First-principles data

At the HISS level, Hf$_2$TiFe$_6$Sn$_3$ (space group Immm, #71) shows an enthalpy of mixing ΔH$_{mix}$ from the Fm$\bar{3}$m end members TiFe$_2$Sn and HfFe$_2$Sn of 9.996 meV per atom.